| Compound | Case | Theory | Remark | Result |
|---|---|---|---|---|
| amorphous InGaZnO4 quenched at 3 K/ps | Ga atom (with a share of the trapped electrons; neighbours O at 1.83, 1.84 and 1.93 Å; nearest metal Ga at 2.35 Å; 1.66 Å from the defect) at an O vacancy holding one H (charge -1; as H on metal; the missing O was bonded to 3 Ga; nearest metals Ga at 1.7 Å, Ga at 2.0 Å, Ga at 2.2 Å, Ga at 3.0 Å and Zn at 3.3 Å) | HSE06 on r²SCAN geometries | such values missed their lab check; a learned potential made the glass; metals trap two of the electrons, and in HSE06 such forms are almost never as stable as charge +1 | ⁷¹Ga quadrupole coupling C_Q (eQV_zz/h) 19.4 MHz; electric field gradient asymmetry parameter 0.72 |
| amorphous 2:1:3 indium-gallium-zinc oxide | Ga atom (bonded to 4 O; 3.21 Å from the defect) at an O vacancy (charge 0; the missing O was bonded to 3 In; nearest metals In at 1.9 Å, In at 2.0 Å, In at 2.6 Å, Ga at 2.7 Å and Ga at 3.2 Å) | r2SCAN meta-GGA | such values missed their lab check; a learned potential made the glass | ⁷¹Ga quadrupole coupling C_Q (eQV_zz/h) -22.0 MHz; electric field gradient asymmetry parameter 0.75 |
| amorphous 2:3:1 indium-gallium-zinc oxide | Ga atom (bonded to 5 O; 3.50 Å from the defect) at interstitial H (charge -1; as H on metal; nearest metals Ga at 1.6 Å, In at 1.9 Å, Ga at 2.9 Å, In at 3.3 Å and Ga at 3.4 Å) | LAK on r²SCAN geometries | such values missed their lab check; a learned potential made the glass; usually not the lowest form at this charge; includes a lasting rearrangement of the glass | ⁷¹Ga quadrupole coupling C_Q (eQV_zz/h) -30.7 MHz |
| amorphous Ga2O3 | Ga atom (bonded to 4 O; to 5 O without the defect; 2.28 Å from the defect) at an O vacancy (charge +2; the missing O was bonded to 3 Ga; nearest metals Ga at 2.3 Å, Ga at 2.3 Å, Ga at 2.5 Å, Ga at 3.1 Å and Ga at 3.1 Å) | HSE06 on r²SCAN geometries | such values missed their lab check; a learned potential made the glass | ⁷¹Ga quadrupole coupling C_Q (eQV_zz/h) -17.1 MHz |
| amorphous gallium zinc oxide with an atomic Ga:Zn ratio of 1:2 | Ga atom (bonded to 5 O; 3.76 Å from the defect) at an O vacancy (charge +2; the missing O was bonded to 4 Zn; nearest metals Zn at 1.9 Å, Zn at 2.1 Å, Zn at 2.4 Å, Zn at 3.0 Å and Zn at 3.3 Å) | LAK on r²SCAN geometries | such values missed their lab check; a learned potential made the glass | ⁷¹Ga quadrupole coupling C_Q (eQV_zz/h) 21.2 MHz |
| amorphous indium gallium oxide with an atomic In:Ga ratio of 1:1 | Ga atom (bonded to 4 O; 3.96 Å from the defect) at an O vacancy holding one H (charge +1; as H on metal; the missing O was bonded to 1 In and 2 Ga; nearest metals Ga at 1.6 Å, In at 2.2 Å, Ga at 2.8 Å, In at 3.4 Å and Ga at 3.6 Å) | r2SCAN meta-GGA | such values missed their lab check; a learned potential made the glass; includes a lasting rearrangement of the glass | ⁷¹Ga quadrupole coupling C_Q (eQV_zz/h) -11.9 MHz; electric field gradient asymmetry parameter 0.59 |
| amorphous indium gallium oxide with an atomic In:Ga ratio of 1:5 | Ga atom (bonded to 5 O at 1.84 to 2.08 Å), melt-quench model no. 7, without defects | LAK on r²SCAN geometries | such values missed their lab check; a learned potential made the glass; the sign means little, as η is near 1 | ⁷¹Ga quadrupole coupling C_Q (eQV_zz/h) -21.7 MHz |
| amorphous In-Ga oxide (In:Ga = 2:1) | Ga atom (bonded to 4 O; 3.63 Å from the defect) at an O vacancy (charge 0; the missing O was bonded to 2 In and 2 Ga; nearest metals In at 1.7 Å, Ga at 1.7 Å, In at 2.1 Å, Ga at 2.9 Å and Ga at 3.6 Å) | HSE06 on r²SCAN geometries | such values missed their lab check; a learned potential made the glass; includes a lasting rearrangement of the glass | ⁷¹Ga quadrupole coupling C_Q (eQV_zz/h) 16.4 MHz |
| amorphous 1:4:1 indium-gallium-zinc oxide | Ga atom (with a share of the trapped electrons; neighbours O at 1.88, 1.93 and 2.01 Å; nearest metal Zn at 2.54 Å; 1.52 Å from the defect) at an O vacancy (charge 0; the missing O was bonded to 1 In, 2 Ga and 1 Zn; nearest metals Ga at 1.5 Å, Zn at 1.8 Å, In at 2.3 Å, Ga at 2.8 Å and Zn at 3.1 Å) | r2SCAN meta-GGA | such values missed their lab check; a learned potential made the glass | ⁷¹Ga quadrupole coupling C_Q (eQV_zz/h) -26.4 MHz; electric field gradient asymmetry parameter 0.48 |
| amorphous indium gallium oxide with an atomic In:Ga ratio of 1:2 | Ga atom (bonded to 6 O; 3.15 Å from the defect) at interstitial H (charge -1; as H on metal; nearest metals In at 1.7 Å, In at 2.3 Å, Ga at 3.0 Å, In at 3.1 Å and Ga at 3.1 Å) | r2SCAN meta-GGA | such values missed their lab check; a learned potential made the glass; usually not the lowest form at this charge | ⁷¹Ga quadrupole coupling C_Q (eQV_zz/h) 23.3 MHz; electric field gradient asymmetry parameter 0.55 |
| amorphous In-Ga-Zn oxide (In:Ga:Zn = 3:2:1) | Ga atom (bonded to 5 O; 3.67 Å from the defect) at an O vacancy (charge 0; the missing O was bonded to 2 In, 1 Ga and 1 Zn; nearest metals Zn at 1.5 Å, Ga at 1.7 Å, In at 2.2 Å, In at 2.7 Å and In at 3.2 Å) | r2SCAN meta-GGA | such values missed their lab check; a learned potential made the glass | ⁷¹Ga quadrupole coupling C_Q (eQV_zz/h) 24.7 MHz; electric field gradient asymmetry parameter 0.59 |
| amorphous 2:1:2 indium-gallium-zinc oxide | Ga atom (bonded to 4 O; 3.65 Å from the defect) at an O vacancy (charge +2; the missing O was bonded to 2 In and 1 Ga; nearest metals Ga at 2.0 Å, In at 2.4 Å, In at 2.4 Å, Zn at 3.1 Å and Ga at 3.3 Å) | LAK on r²SCAN geometries | such values missed their lab check; a learned potential made the glass; the sign means little, as η is near 1 | ⁷¹Ga quadrupole coupling C_Q (eQV_zz/h) 7.4 MHz |
| amorphous gallium zinc oxide with an atomic Ga:Zn ratio of 2:1 | Ga atom (bonded to 4 O at 1.81 to 1.88 Å), melt-quench model no. 7, without defects | LAK on r²SCAN geometries | such values missed their lab check; a learned potential made the glass | ⁷¹Ga quadrupole coupling C_Q (eQV_zz/h) 8.0 MHz |
| amorphous 1:2:1 indium-gallium-zinc oxide | Ga atom (bonded to 4 O at 1.79 to 1.92 Å), melt-quench model no. 5, without defects | r²SCAN with semicore states | such values missed their lab check; a learned potential made the glass | ⁷¹Ga quadrupole coupling C_Q (eQV_zz/h) -22.0 MHz |
| amorphous In-Ga-Zn oxide (In:Ga:Zn = 1:1:2) | Ga atom (with a share of the trapped electrons; neighbours O at 1.88, 1.89 and 1.90 Å; nearest metal In at 2.67 Å; 1.61 Å from the defect) at an O vacancy (charge 0; the missing O was bonded to 1 In, 1 Ga and 2 Zn; nearest metals Ga at 1.6 Å, In at 1.6 Å, Zn at 2.7 Å, Zn at 2.9 Å and Ga at 3.1 Å) | HSE06 on r²SCAN geometries | such values missed their lab check; a learned potential made the glass; the sign means little, as η is near 1 | ⁷¹Ga quadrupole coupling C_Q (eQV_zz/h) -14.2 MHz; electric field gradient asymmetry parameter 0.88 |
| amorphous gallium zinc oxide with an atomic Ga:Zn ratio of 1:5 | Ga atom (bonded to 4 O; 2.53 Å from the defect) at interstitial H (charge -1; as a hydroxyl; nearest metals Ga at 2.2 Å, Ga at 2.5 Å, Zn at 2.6 Å, Zn at 2.6 Å and Zn at 2.9 Å) | HSE06 on r²SCAN geometries | such values missed their lab check; a learned potential made the glass; it may ionize in a larger cell; metals trap two of the electrons, and in HSE06 such forms are almost never as stable as charge +1 | ⁷¹Ga quadrupole coupling C_Q (eQV_zz/h) -19.2 MHz |